| crystal | theory | remark | result | experiment |
|---|---|---|---|---|
| cubic boron arsenide (110) with a hexagonal tungsten mononitride (10-10) overlayer | r²SCAN+rVV10 with HSE06 band edges | this method failed a lab check: a barrier's change between two metals on one substrate | n-SBH 1.54 eV; p-SBH 0.21 eV | - |
| R-3m Ti8C5(0001) on P6322 SrTa4O11(11-20) | r²SCAN+rVV10 with HSE06 band edges | this method failed a lab check: a barrier's change between two metals on one substrate | n-SBH 0.49 eV; p-SBH 4.42 eV | - |
| Pt(001) on PbWO4(001) (scheelite structure) | r²SCAN+rVV10 with HSE06 band edges | - | n-SBH 2.32 eV | - |
| rhombohedral lanthanum aluminate (10-14) with a cubic praseodymium dihydride (110) overlayer | r²SCAN+rVV10 with HSE06 band edges | this method failed a lab check: a barrier's change between two metals on one substrate; 4f levels left out | n-SBH 0.67 eV; p-SBH 4.57 eV | - |
| Y5Sn3 on 4H-SiC(000-1) | r²SCAN with HSE06 band edges | this method failed its lab check | n-SBH 1.68 eV; p-SBH 1.46 eV | - |
| tetragonal palladium sulfide (001) with a 3C-Ag(100) overlayer | r²SCAN+rVV10 with HSE06 band edges | this method failed a lab check: a barrier's change between two metals on one substrate | n-SBH -0.07 eV; p-SBH 0.95 eV | - |
| t-HfO2(001) with an orthorhombic ZrPtGe(100) overlayer | r²SCAN+rVV10 with HSE06 band edges | this method failed a lab check: a barrier's change between two metals on one substrate | n-SBH 1.21 eV; p-SBH 5.09 eV | - |
| Cu3Au(111) deposited on calcium carbonate (10−14) | r²SCAN+rVV10 with HSE06 band edges | - | n-SBH 3.78 eV | - |
| Fe on Ge(110) | r²SCAN with HSE06 band edges | - | n-SBH 0.52 eV; p-SBH 0.13 eV | Fe on Ge: Schottky barrier for electrons = 0.42 eV (300 K, n-type) |
| tetragonal cadmium silicon arsenide (110) with a hexagonal magnesium(0001) overlayer | r²SCAN+rVV10 with HSE06 band edges | this method failed a lab check: a barrier's change between two metals on one substrate | n-SBH 0.53 eV; p-SBH 0.92 eV | - |
| platinum dialuminide on cadmium sulfide (10-10) | r²SCAN with HSE06 band edges | this method failed its lab check | n-SBH 0.03 eV; p-SBH 2.13 eV | - |
| trigonal silica(01-11) with a face-centered cubic aluminum(111) overlayer | r²SCAN+rVV10 with HSE06 band edges | this method failed a lab check: a barrier's change between two metals on one substrate | n-SBH 3.83 eV; p-SBH 4.03 eV | Al on SiO2 (amorphous): Schottky barrier for electrons = 3.1 eV (film) |
| cation-ordered rock-salt lithium orthoniobate (100) with a 3C-Ag(100) overlayer | r²SCAN+rVV10 with HSE06 band edges | this method failed a lab check: a barrier's change between two metals on one substrate | n-SBH 1.34 eV; p-SBH 4.14 eV | - |
| tungsten on cadmium telluride (001) | r²SCAN with HSE06 band edges | this method failed a lab check: a barrier's change between two contacts on one III–V crystal; this method failed a lab check: a barrier's change between two nitrides or other such compounds on Si or Ge | n-SBH 0.70 eV; p-SBH 0.54 eV | W on CdTe: Schottky barrier for holes = 1.05 eV |
| Gd5Si3 on silicon(111), with interfacial Cl | r²SCAN with HSE06 band edges | this method failed its lab check; 4f levels left out | n-SBH 0.27 eV; p-SBH 0.85 eV | - |
| ScGa3 on gallium nitride (10-10) | r²SCAN with HSE06 band edges | this method failed its lab check | n-SBH 0.66 eV; p-SBH 2.49 eV | - |